Calculated properties

PbZn2STe2 (Imm2) / SCAN / theoretical direct gap E_g,dir: 1.480 eV